biaxially strained (+1.5%) clean Si(001)-(2×1), reaction SiH4(g) → SiH3* + H* (dissociative adsorption) at the two atoms of one dimer (bare Si and bare Si), surface supercell of 2.44 nm²
functional: HSE06-D3(BJ)//r2SCAN+rVV10
remark: r2SCAN+rVV10 missed its lab check on barriers
Ea (relative to the adsorbed state): 0.21 eV
transition-state energy relative to the separated reactants: -0.27 eV
activation energy for the back reaction: 2.03 eV

amorphous InGaZnO_x (In/Ga/Zn molar ratio 3/1/1), In atom (bonded to 6 O at 2.12 to 2.45 Å), non-defective cell, melt-quench realization 2
functional: LAK on r2SCAN geometries
remark: such values missed their lab check, which had only other elements; a learned potential made the glass; the sign means little, as η is near 1
indium-115 quadrupolar coupling C_Q: -177 MHz

a-Si3N4 with an areal density of 4.3 per nm² for NH2 and 4.3 per nm² for NH, reaction N-H* + MoCl5 → N-MoCl4* + HCl at a full inhibitor layer of butylamine (bound by BuNH2 → C4H11N*; 1.7 per nm²), less one molecule per cell,, 1.16 nm² surface unit cell, gas-phase pressure of 10 Pa
functional: transition-state theory on rev-vdW-DF2//r2SCAN+rVV10
remark: not checked against measurements; an unconfirmed saddle; its edge-sharing tetrahedra may be unusually reactive; one patch of a glass that a learned potential made; the separated products may be too high; the slab has a lower form; with estimated vibrations
common logarithm of the net per-site reaction rate in s⁻¹ at 250 °C, competition from other reactions ignored: 4.1
common logarithm of the net per-site reaction rate in s⁻¹ at 400 °C, competition from other reactions ignored: 4.1
common logarithm of the net per-site reaction rate in s⁻¹ at 550 °C, competition from other reactions ignored: 4.0

amorphous ZrO2, reaction Zr-O + HCl → Zr-Cl + H-O of one molecule with one Zr-O bond, mean over 3 typical bonds
functional: PBE0-D3(BJ) on r2SCAN+rVV10 geometries
remark: the same calculation in r2SCAN+rVV10 missed its lab check on reaction energies; a learned potential made the glass; the search is unsure in glasses with a metal; many such bonds gave no path; at some sites the attacked bond doesn't fully break; at some sites it includes a lasting rearrangement of the glass
ΔE_rxn (vs. free molecule + empty glass, negative = favourable): 0.86 eV

Ruddlesden-Popper Sr4Ti3O10, (001) film at -0.5% biaxial strain, space group Cmce, the ideal Ruddlesden-Popper cell's axes a ≤ b, single domain at 0 K and fixed strain
functional: LDA
remark: the same calculation in r2SCAN+rVV10 missed its lab check
lowest eigenvalue of ε(0): 37.5
second-largest principal static dielectric constant: 133
maximum static dielectric eigenvalue ε_max: 139

Si-terminated MnP-type IrSi(001) with a flat, clean surface, cut with its top layer 0.79 Å above the next (Si) layer, primitive surface cell
functional: PBEsol + Boltzmann transport
remark: the same calculation in r2SCAN missed its lab check on pure metals
fraction of drift momentum lost in surface scattering, 1 - p (0 if specular): 0.551
resistivity size-effect coefficient per surface, Δρ × t, thick-film limit, average over current directions: 43.17 μΩ cm nm
one surface's contribution to (ρ − ρ0)d in a thick film with current along [010]: 0.44 μΩ cm nm
one surface's contribution to (ρ − ρ0)d in a thick film with current along [100]: 86.20 μΩ cm nm
degree of diffuse electron scattering 1 - p without relaxation (0 when purely specular): 0.579
surface-scattering contribution to the resistivity–thickness product per surface, thick-film limit, for fully diffuse scattering (p = 0): 78.31 μΩ cm nm

amorphous Al2O3 with 7.2 OH per nm², reaction O-H* + AlMe3 → O-AlMe2* + CH4 (AlMe3 = trimethylaluminium), 1.11 nm² cell, gas at 10 Pa
functional: transition-state theory on rev-vdW-DF2//r2SCAN+rVV10
remark: this method missed its lab check on sticking probabilities; a lower path may exist; includes a surface proton's move; one patch of a glass that a learned potential made; the slab has a lower form
Arrhenius parameter Ea for the rate constant from the adsorbed state at 250 °C: 0.17 eV
lg(k/s⁻¹) for the reaction starting from the adsorbed state, 250 °C: 11.1

gas-phase dissociative electron attachment e⁻ + GaH2(OiPr) → GaH(OiPr) + H⁻
functional: PBE0-D3(BJ)//ωB97X-D3(BJ)
remark: not checked against measurements
reaction threshold energy from thermochemistry at 0 K: 2.63 eV

a single Cu adatom on monolayer 1T-PtSe2, unreacted with the surface
functional: HSE06+D3(BJ)//r2SCAN+rVV10
remark: the same calculation in r2SCAN+rVV10 missed its lab check
energy released on adsorbing a free atom from vacuum (positive if exothermic): 1.76 eV

unimolecular decomposition of SbCl2Br(g) to SbCl2(g) and Br(g)
functional: B2GP-PLYP-D3(BJ)//ωB97X-D3(BJ)
remark: not checked against measurements
dissociation energy at 0 K: 2.79 eV

the reaction CH2C(O)CHCHCHCHCH* → CH2C(O)CHCHCH* + C2H2* on Mo(110)
functional: rev-vdW-DF2
remark: not checked against measurements
reaction energy E_rxn, non-interacting separate adsorbates: -0.92 eV

bare NiAl(110) surface, W atom (bonded to 6 C) of intact adsorbed W(CO)6, areal coverage of 1.08 per square nanometer
functional: r2SCAN ΔSCF on r2SCAN+rVV10 geometries
remark: its lab check passed, but had no case like this; its calibration, in a metal, may not carry over; at best metastable, as a reacted form is lower; less sure for a transition metal in a compound
W 4f7/2 core-level binding energy relative to EF (calibrated against one experimental peak): 31.94 eV

amorphous InGaZnO_x (In/Ga/Zn molar ratio 2/1/1), Zn atom (bonded to 4 O; to 5 O without the defect; 1.96 Å from the defect) at an O vacancy holding one H (charge +1; as H on metal; the missing O was bonded to 1 In, 1 Ga and 2 Zn; nearest metals In at 1.9 Å, Zn at 2.0 Å, Zn at 2.1 Å, Ga at 2.2 Å and Ga at 3.6 Å)
functional: HSE06 on r2SCAN geometries
remark: such values missed their lab check; a learned potential made the glass
C_Q(⁶⁷Zn): 27.9 MHz

P2* -> 2 P* on Si-terminated CoSi2(111)
functional: rev-vdW-DF2
remark: the saddle has no imaginary mode on a rigid slab
P–P distance at the transition state (breaking bond): 3.27 Å
net Bader charge on the adsorbate in the activated complex: -1.05 e
ΔZPE‡ (forward): -0.01 eV

low-density a-InGaZnO4 (ρ = 5.24 g/cm³), O atom (of a hydroxyl; neighbours Ga at 1.85 Å (which has 4 O), In at 2.15 Å (3 O); H at 0.998 Å; 1.0 Å from the defect) at interstitial H (charge -1; as a hydroxyl; nearest metals Ga at 2.5 Å, Zn at 2.5 Å, In at 2.7 Å, Zn at 3.0 Å and In at 3.1 Å)
functional: HSE06 on r2SCAN geometries
remark: such values missed their lab check; a learned potential made the glass; it may ionize in a larger cell; metals trap two of the electrons, and in HSE06 such forms are almost never as stable as charge +1; includes a lasting rearrangement of the glass
C_Q(¹⁷O): 7.07 MHz
asymmetry parameter η of the electric field gradient tensor: 0.53

zinc-blende AlAs in F-43m, P migration by the interstitial mechanism, path: the lowest for long-range travel, charge -1
functional: r2SCAN
remark: not checked against measurements
diffusion barrier at -1.5% volume change under isotropic (hydrostatic) strain: 1.023 eV
diffusion barrier at +1.5% volume change under isotropic (hydrostatic) strain: 1.018 eV
diffusion barrier with -2% equibiaxial strain applied in the (001) plane (most favourable orientation): 0.976 eV
diffusion barrier with +2% equibiaxial strain applied in the (001) plane (most favourable orientation): 0.948 eV
Em under [110] uniaxial stress at -1% strain (most favourable orientation): 1.022 eV
Em under [110] uniaxial stress at +1% strain (most favourable orientation): 0.978 eV

gaseous CF2CFCF2, name: pentafluoroallyl radical
functional: B2GP-PLYP-D3(BJ)//ωB97X-D3(BJ)
IE_ad: 7.73 eV
adiabatic electron affinity Eea: 1.42 eV

single F_Si defect 3.1 Å beneath the Si-terminated (111) surface of C54-TiSi2, cell edges a₀ < b₀ < c₀
functional: RPBE on rescaled rev-vdW-DF2 geometries
remark: the same calculation in rev-vdW-DF2 missed its lab check on pure metals; the clean surface is partly reconstructed
F_Si defect formation energy with chemical potentials fixed by gas-phase HF minus ½ H2 for F and the elemental solid for Si: 1.85 eV
energy change on moving the impurity to this site from an equivalent site 4.4 Å below the surface: -0.41 eV

bare TiN(100) surface, (diethylamino)trimethylsilane adsorbed, 1.16 nm² surface unit cell, gas-phase pressure of 10 Pa
functional: transition-state theory on rev-vdW-DF2//r2SCAN+rVV10
remark: not checked against measurements
log10 of the equilibrium fractional coverage of the molecular (non-dissociated) precursor state at 250 °C, ignoring its reactions: -8.4

hydroxyl-terminated MgO(111) slab (13.1 bridging OH/nm²) that has adsorbed 8.7 HF/nm², removal of one surface atom as H2O(g), cell area 0.92 nm²
functional: HSE06//r2SCAN+rVV10
remark: not checked against measurements; a rebuilt layer, which a real surface needn't reach; an upper bound
lowest-energy removal cost among the sites examined, any ligands taken off the surface: 0.84 eV

substitutional Sb on the W site in amorphous WN, site-averaged
functional: RPBE on r2SCAN geometries
remark: not checked against measurements; a learned potential made the glass; only 2 sites gave a value; sites were chosen for an easy hop of the host's atom
jump barrier into an adjacent tungsten vacancy: 0.71 eV

Ce-substituted HfO2 with the tetragonal P42/nmc structure and an Ce cation fraction of 6.25%, film constrained in plane to the (111) net of the polar phase, biaxially strained by +2%, own lowest-energy orientation, alloy modeled by one Hf30Ce2O64 SQS
functional: r2SCAN+rVV10
remark: not checked against measurements; the tetragonal cell is distorted, and is tetragonal only on average
average high-frequency dielectric constant ε∞: 4.86

the gas-phase reaction TiI4 + H2S → TiI3(SH) + HI
functional: transition-state theory on ωB97M(2)//PBE0-D3(BJ)
remark: not checked against measurements; the barrier from the reactants' complex may be much higher
log10 of the reaction frequency per molecule (s⁻¹) in 100 Pa of co-reactant at 200 °C: -7.7
log10 of the reaction frequency per molecule (s⁻¹) in 100 Pa of co-reactant at 300 °C: -5.7
log10 of the reaction frequency per molecule (s⁻¹) in 100 Pa of co-reactant at 400 °C: -4.3

Nb_Mo + H adatom pair in a suspended 2H-MoSe2 monolayer
functional: dielectric-dependent range-separated hybrid r2SCAN
remark: the same atoms are lower as another defect; such values missed their lab check
acceptor level (0/1-) above Ev: 2.12 eV
acceptor level (0/1-) below Ec: 0.32 eV
(0/-1) charge transition level relative to the vacuum level: -3.87 eV

the gas-phase reaction [InH2Cl]2 → 2 InH2Cl
functional: a collision-limit estimate on ωB97M(2)//PBE0-D3(BJ)
remark: not checked against measurements
log10(k∞,max/s⁻¹) at 200 °C: 3.3
log10(k∞,max/s⁻¹) at 300 °C: 5.8
log10(k∞,max/s⁻¹) at 400 °C: 7.6

the gas-phase dissociative ionization e⁻ + Ni(EtCp) → Ni⁺ + EtCp + 2 e⁻
functional: PBE0-D3(BJ)//ωB97X-D3(BJ)
remark: not checked against measurements
reaction threshold energy from thermochemistry at 0 K: 10.39 eV

interstitial Mo inside the layer in free-standing monolayer 2H-WSe2
functional: HSE06
remark: the same atoms are lower as another defect; such sites, shapes and spins missed their lab check
spin magnetic moment per supercell, charge state 0: 0.0 Bohr magnetons
Mo–Se bond length to the nearest neighbor (q = 0): 2.49 Å
net Bader charge of Mo in the 0 charge state: 0.81 e
spin magnetic moment per supercell, charge state -1: 1 Bohr magnetons
Mo–Se bond length to the nearest neighbor (q = -1): 2.49 Å
net Bader charge of Mo in the -1 charge state: 0.80 e

the gas-phase reaction CuCp(PEt3) → CuCp + PEt3
functional: PBE0-D3(BJ)
remark: this method missed its lab check
BDE_298: 233.5 kJ/mol
entropy of reaction, ΔS_rxn (T = 298 K, P = 1 bar): 152 J/(mol K)

the gas-phase dissociative electron attachment e⁻ + IrH → Ir + H⁻
functional: r2SCAN-D4//ωB97X-D3(BJ)
remark: not checked against measurements; includes a large, rough spin-orbit shift
reaction threshold energy from thermochemistry at 0 K: 2.45 eV

amorphous InGaZnO_x (In/Ga/Zn molar ratio 5/1/3), Zn atom (bonded to 4 O at 1.89 to 2.00 Å), non-defective cell, melt-quench realization 2
functional: r2SCAN with semicore states
remark: such values missed their lab check; a learned potential made the glass
C_Q(⁶⁷Zn): 21.4 MHz

CaTl3 in Pm-3m, crystal structure from r2SCAN
functional: r2SCAN + spin-orbit coupling + Boltzmann transport with a constant mean free path
remark: not checked against measurements
orbital MR (B ⊥ I, Bλ = 100 T nm, three-axis average): 1.1 %
orbital MR (B ⊥ I, Bλ = 1000 T nm, three-axis average): 25 %
ordinary (orbital) longitudinal magnetoresistance averaged over three axes at a field–mean-free-path product of 100 T nm: 0.28 %
ordinary (orbital) longitudinal magnetoresistance averaged over three axes at a field–mean-free-path product of 1000 T nm: 5.2 %

non-crystalline In-Zn oxide of metal composition In:Zn = 1:1, O atom (bonded to 2 In and 2 Zn; 3.34 Å from the defect) at an O vacancy holding two H (charge +2; as one H on metal and a hydroxyl; the missing O was bonded to 3 In and 1 Zn; nearest metals Zn at 1.9 Å, In at 2.2 Å, In at 2.2 Å, In at 2.7 Å and Zn at 3.3 Å)
functional: HSE06 on r2SCAN geometries
remark: such values missed their lab check; a learned potential made the glass; the structure isn't a minimum in HSE06
C_Q(¹⁷O): -2.87 MHz